DFT results

With GGA-PBEsol, we obtain for the (11-20) surface of NaO (P63/mmc) (9.2 Å film) an IP of 3.1 eV. With rev-vdW-DF2, we obtain for WPt4Cu3 (C2/m) an electronic DOS in a window of about ±0.4 eV centered on the Fermi energy of 0.556 states/eV per atom. Calculations on the point defect Sn_{V} (site 6 of 6) in MgV2O4 (P3m1) (1 out of 12) with r²SCAN+SOC yield an electronic DOS in a window of about ±0.4 eV centered on the Fermi energy of 0.388 states/eV per atom, a total spin magnetic moment of the cell of 21 μ_B, a maximum local spin moment of 1.839 μ_B and a magnitude of the largest atomic orbital magnetic moment of 0.051 μ_B. Calculations on the point defect P_{O} (next to 3 Ca and 3 Mg) in Ca2MgO3 (P-3m1) (1 out of 12) with HSE yield a calculated widest band gap in the vicinity of the Fermi level of 2.469 eV, a calculated E_gap (HOMO-LUMO) of 1.062 eV, a total spin magnetic moment of the cell of 1 μ_B and a maximum local spin moment of 0.445 μ_B.